- ordered Hf0.25Ti0.75NBr (Pm): r²SCAN+D3(BJ) mean interatomic distance between titanium and its 4 nearest neighbouring atoms 2.018 Å, mean interatomic distance between hafnium and its 4 nearest neighbouring atoms 2.118 Å